DFT results

| formula | symmetry | system | method | result |
|---|---|---|---|---|
| B4 N2 P1 Sb1 | Cm, No. 8 | biaxially strained by -2% in the (100) plane | r2SCAN+rVV10 | longest B–neighbour distance in the first coordination sphere 1.528 Å; lattice strain perpendicular to the (100) planes 1.712 % |
| B4 Mn3 | Immm, No. 71 | biaxially strained by -1% in the (010) plane | GGA-PBEsol | longest B–neighbour distance in the first coordination sphere 1.757 Å; lattice strain perpendicular to the (010) planes 0.623 % |
| B3 C1 Hf2 | Imm2, No. 44 | - | r²SCAN | longest B–neighbour distance in the first coordination sphere 1.802 Å |
| B1 Ga1 N2 | Aem2, No. 39 | 1 GPa | r2SCAN+rVV10 | longest B–neighbour distance in the first coordination sphere 1.470 Å; volumetric change -2.263 % |
| Al1 As5 B2 Ga2 | Cm, No. 8 | biaxially strained by -0.5% in the (010) plane | r²SCAN | longest B–neighbour distance in the first coordination sphere 2.216 Å; lattice strain perpendicular to the (010) planes 0.225 % |
| TaNi2B4 | Immm | at 4.5 GPa | r²SCAN | longest B–neighbour distance in the first coordination sphere 1.832 Å; volumetric change -1.535 % |
| titanium monoboride | Pnma, No. 62 | - | r²SCAN | longest B–neighbour distance in the first coordination sphere 1.811 Å |
| B1 Si1 Ti3 | Cmcm, No. 63 | 2 GPa | r²SCAN | longest B–neighbour distance in the first coordination sphere 2.202 Å; volumetric change -1.302 % |